Calculated properties

compound  symmetry  system  functional  remark  result
Al2ZnPt5  Cmmm, #65  neutral Zn vacancy (V_{Zn}), vs. pure elements, 32 atoms/cell  r²SCAN+rVV10  -  ΔE_f 2.14 eV
rubidium iron molybdate (RbFeMo2O8)  P-3, #147  (10-10) face, 4.9 Å thin film  AM05  not the ground state  maximum local spin moment 2.555 Bohr magnetons
Rh3Zr2Si  R-3m, #166  neutral antisite Rh on the Si sublattice (Rh_{Si}), simulation box of 24 atoms  r2SCAN meta-GGA  -  average displacement of first-nearest-neighbor atoms away from the defect site 0.099 Å; maximum host-atom displacement Δr_max 0.308 Å
Al5Mo  P6322, #182  Li-for-Al substitution (Li_{Al}) (site 2 of 3), with 2.5% lithium  v2-sregTM  -  average DOS within approximately ±0.4 eV of the Fermi level 0.230 states/eV per atom
Ta2LuYO8  C2, #5  neutral H interstitial (H_{i}), simulation box of 24 atoms  r2SCAN meta-GGA  -  total spin moment per cell 1 Bohr magnetons; maximum local spin moment 0.466 Bohr magnetons
strontium calcium orthosilicate (SrCaSiO4)  P21/m, #11  Sb-for-Si substitution (Sb_{Si}), site fraction 1/4  TASK  -  total spin moment per cell 1 Bohr magnetons; maximum local spin moment 0.225 Bohr magnetons
Al7AgCa2  P4mm, #99  neutral antisite Al on the Ag sublattice (Al_{Ag}), vs. pure elements, 40 atoms/cell  r2SCAN meta-GGA  doubtful  ΔE_f 0.48 eV
Ag6SiSO8  I41/amd, #141  Ta-for-Ag substitution (Ta_{Ag}) (5-fold site), site fraction 1/12  HSE06 hybrid DFT  doubtful  theoretical maximum gap around the Fermi energy 0.338 eV